Simulation summary

| Crystal | Symmetry | Functional | Lowest optical phonon at the zone centre (negative if imaginary) [cm⁻¹] |
|---|---|---|---|
| NbNiSi2 | P4/nmm | MACE-MPA-0 (machine-learned potential) | 134.7 |
| AgHfZn | P-62m | DFT-r2SCAN | 60.12 |
| CuFe2Hf3 | P4/mmm | SevenNet-0 (machine-learned potential) | 51.67 |
| Pb4Cd2Se5Te | P-3m1 | DFT-PBEsol | 28.77 |
| LaYPS | R3m | DFT-PBEsol | 124.5 |
| CuIr2Si3Sr2 | Amm2 | PET-OMat-S (machine-learned potential) | 91.74 |
| Co2Ga2Ge | P-3m1 | MACE-MPA-0 (machine-learned potential) | 121.3 |
| Ni4Sn2YZn | R-3m | DFT-PBEsol | 71.52 |
| Cu4Pt5 | I4/mmm | MEAM (force field) | 71.15 |
| Mo3W4 | R3m | DFT-PBEsol | 140.3 |
| AuGeZr4 | P4/mcc | PET-OMat-S (machine-learned potential) | 61.55 |
| Ag4CuZn5 | P4/mmm | PET-MAD-S 1.6 (machine-learned potential) | 50.89 |